First-principles data

1. Sc₄N₂O₃ (C2/m): GGA-PBEsol minimum optical phonon frequency ω_min at the Γ point (imaginary modes negative) 146.7 cm-1, average electronic part of the relative permittivity 6.017, average lattice thermal conductivity at room temperature 10.06 W/mK, directionally averaged lattice thermal conductivity at room temperature without isotope scattering 10.07 W/mK, static refractive index n(0) averaged over directions 2.453
2. SrSn₂Br₅Cl (Cm): PET-OMAD-S (machine-learned potential) minimum optical phonon frequency ω_min at the Γ point (imaginary modes negative) 26.30 cm-1
3. TaPdCu (P6̄m2): EAM (force field) minimum optical phonon frequency ω_min at the Γ point (imaginary modes negative) -47.07 cm-1
4. Ba₄Ag (Pm3̄m): r²SCAN minimum optical phonon frequency ω_min at the Γ point (imaginary modes negative) 33.79 cm-1
5. Ni₂MgSb (Fm3̄m): r²SCAN minimum optical phonon frequency ω_min at the Γ point (imaginary modes negative) 104.2 cm-1
6. hexagonal CrSi₂, -3% biaxial (0001) strain at constant perpendicular cell length: BLYP minimum optical phonon frequency ω_min at the Γ point (imaginary modes negative) 209.6 cm-1
7. La₂Ag₂O₅ (C2/m): PET-OMAD-S (machine-learned potential) minimum optical phonon frequency ω_min at the Γ point (imaginary modes negative) 63.16 cm-1
8. LaRhAl₄Si₂ (P4/mmm): PET-OMat-S (machine-learned potential) minimum optical phonon frequency ω_min at the Γ point (imaginary modes negative) 42.87 cm-1
9. ZrMnZn₄ (F4̄3m): GGA-PBEsol minimum optical phonon frequency ω_min at the Γ point (imaginary modes negative) 94.97 cm-1
10. LaLuCo2Si2 (Imma): PET-OMat-S (machine-learned potential) (remark: doubtful: it relaxed to a cell whose proportions differ from the given one's by over 8%) minimum optical phonon frequency ω_min at the Γ point (imaginary modes negative) 81.32 cm-1
11. TaCu2Al (P4/mmm): HSE minimum optical phonon frequency ω_min at the Γ point (imaginary modes negative) 123.7 cm-1
12. Nb3VSi2C2 (P3m1): GGA-PBEsol minimum optical phonon frequency ω_min at the Γ point (imaginary modes negative) 114.6 cm-1, 300 K lattice-scattering resistivity in the basal plane 23.27 uOhm cm, phonon resistivity ρph parallel to c at room temperature 20.88 uOhm cm, e-ph coupling constant 0.413, electronic mean free path at room temperature 6.908 nm